Computed values

PBEsol on r²SCAN+rVV10 geometries gives an unsupported (-111) nanosheet comprising 6 cationic layers of m-ZrO2 (P21/c) (bare, doped with 2 Dy for Zr and 1 O vacancy per 44 Å² cell, dopants in the outermost cation layer) (remark: the same calculation in r2SCAN+rVV10 missed its lab check) a segregation energy from the film's middle (negative if favorable) of -0.921 eV per Dy.